Calculations on the reaction Te-O + H2O → Te-OH + H-O of one molecule with one Te-O bond in TeO2 in non-crystalline form (single typical site: bond length 2.13 Å, Te under attack with 4 O neighbors, departing O with 2 Te neighbors and a bond angle of 132°) with rev-vdW-DF2 on r2SCAN+rVV10 geometries (remark: not checked against measurements; a learned potential made the glass; other bonds change too) yield an E(pre-reaction complex) − E(empty glass) − E(free molecule) of -0.12 eV.